SevenNet-l3i5+D3(BJ) (machine-learned potential) predicts that HfLi₂N₂ (P3̄m1) has a volume of 9.6 Å^3/atom. PBE+U predicts that Na3LiMn2O6 (P-31m) has a volume of 10.4 Å^3/atom. MACE-MPA-0 (machine-learned potential) gives InN₄Y₃ (I4/mmm) a volume of 14.4 Å^3/atom. DFT (r2SCAN) predicts that ZrTi2Ta2N5 (R3m) has a volume of 10.5 Å^3/atom.